{"compound": "amorphous form of InGaZnO4", "system": "Zn atom (bonded to 5 O; to 4 O without the defect; 3.89 Å from the defect) at an O vacancy (charge +2; the missing O was bonded to 2 Ga and 1 Zn; nearest metals Zn at 1.9 Å, Ga at 2.1 Å, Ga at 2.7 Å, In at 3.6 Å and Ga at 3.8 Å)", "method": "DFT-r2SCAN", "remark": "not checked against measurements; a learned potential made the glass; includes a lasting rearrangement of the glass; without the cell's charged background, about 0.2 eV higher per unit of positive charge; with the core hole its sign may differ", "initial-state zinc 1s core-electron binding energy minus its mean value in the film without defects [eV]": -0.33, "Zn 1s binding energy shift in the initial-state approximation, relative to the same atom without the defect [eV]": -0.48}